Computed values

We ran r2SCAN+rVV10 on Mg₃SbAs (space group No. 12) and found that its net spin moment is 0.00 μ_B/atom.